Cu2HgBr2ClI in P1 by r²SCAN => mean electron mass 0.25 m_e
Ti5Ir in Cmmm by AM05 (remark: doubtful: it includes the strain energy of another functional's geometry) => energy of formation -0.34 eV/atom